wurtzite GaN (#186), pair made of an aluminum-for-gallium substitution and a nitrogen interstitial, charge +1, Cs symmetry, local vibrational mode: the highest of 6, mainly a stretch of N-N
functional: r²SCAN
isotope shift of the harmonic wavenumber (¹⁵N in place of ¹⁴N at the defect's N): -25.7 cm-1
isotope shift of the harmonic wavenumber (¹⁵N in place of ¹⁴N at an N 1.27 Å from the defect's N): -24.5 cm-1

bare bixbyite In2O3(111), surface O atom (bonded to 2 In, and to Si of the adsorbate; 0.2 Å above the adsorbate-free surface's top heavy atom) beside reacted SiHCl3 (split into Cl2HSi (on O) and Cl (on In)), coverage 0.56 per nm²
functional: PBEsol ΔSCF on r2SCAN+rVV10 geometries
remark: its lab check passed, but had no case like this; other products may be lower
core-level O 1s binding energy (from the vacuum level of the adsorbate-free surface, calibrated to one measured line): 536.81 eV
core-level O 1s binding-energy shift (relative to the substrate's own line): 1.70 eV